Crystal	Space group	Case	Theory	Remark	Result
In₂Ir	Fm3̄m	at the lattice parameters of IrPb₂	BEEF-vdW	-	density of states within about 0.2 eV of the Fermi level 0.578 states/eV per atom; mean Fermi velocity 7.079 10⁵ m/s; shear modulus (Hill average) 23.39 GPa; Young's modulus (Hill average) 58.62 GPa; elastic constant C11 70.15 GPa; elastic constant C12 24.22 GPa
SnCu₂BaGe	I4mm	(001)-plane biaxial strain: +1.2%	hybrid DFT (HSE06)	-	density of states within about 0.2 eV of the Fermi level 0.339 states/eV per atom; energy relative to the unstrained cell 2.123 meV/atom; mean in-plane stress, positive in tension 1.221 GPa
GaIr₃Mg₂	R3̄m	-	hybrid DFT (HSE06)	-	density of states within about 0.2 eV of the Fermi level 0.549 states/eV per atom; shear modulus (Hill average) 54.51 GPa; Young's modulus (Hill average) 148.4 GPa; elastic constant C11 269.4 GPa; elastic constant C12 173.4 GPa; elastic constant C13 108.6 GPa
HfCo2NiSi5	P3m1	-	r2SCAN+rVV10	-	density of states within about 0.2 eV of the Fermi level 0.353 states/eV per atom
cubic TaC	-	(111)-plane biaxial strain: -2.4%	AM05	-	density of states within about 0.2 eV of the Fermi level 0.300 states/eV per atom; mean Fermi velocity 9.794 10⁵ m/s
In₂CuNi₂	P3̄m1	(0001)-plane biaxial strain: +1.5%	DFT (r2SCAN)	-	density of states within about 0.2 eV of the Fermi level 0.566 states/eV per atom; energy relative to the unstrained cell 4.548 meV/atom; mean in-plane stress, positive in tension 3.020 GPa
CsCl-type ScAs	-	-	hybrid DFT (HSE06)	-	density of states within about 0.2 eV of the Fermi level 0.329 states/eV per atom
CoCN₂	P6₃/mmc	-	vdW-DF-cx	-	density of states within about 0.2 eV of the Fermi level 0.387 states/eV per atom
BaAg2AlTe4	I-42m	-	DFT-PBEsol	-	density of states within about 0.2 eV of the Fermi level 0.365 states/eV per atom
Ti2Pt3Ni3	Pmmm	+1% uniaxial strain along [010]	hybrid DFT (HSE06)	doubtful: the average over energy may be far from the value at the Fermi level itself, and can even change the other way	density of states within about 0.2 eV of the Fermi level 0.146 states/eV per atom
Au₃Ta₅	P4/mmm	-	DFT (LDA)	-	density of states within about 0.2 eV of the Fermi level 0.598 states/eV per atom
ordered Mo₀.₅W₀.₅Pt₂	C2/m	(100)-plane biaxial strain: -1.6%	DFT-PBEsol	-	density of states within about 0.2 eV of the Fermi level 0.548 states/eV per atom; energy relative to the unstrained cell 16.49 meV/atom; mean in-plane stress, positive in tension -11.50 GPa
TaNb2N3	Immm	-	DFT (r2SCAN)	-	density of states within about 0.2 eV of the Fermi level 0.446 states/eV per atom
PbSnZr₆	Pm3̄	-	DFT-PBEsol	-	density of states within about 0.2 eV of the Fermi level 1.408 states/eV per atom
NiFeCu₂Co₆	Amm2	-	DFT-PBEsol	-	density of states within about 0.2 eV of the Fermi level 0.892 states/eV per atom; spin polarisation near the Fermi level -61.03 %; largest spin moment on one atom 2.450 μB
GaPt₅As	P4/mmm	-	r2SCAN-L	-	density of states within about 0.2 eV of the Fermi level 0.162 states/eV per atom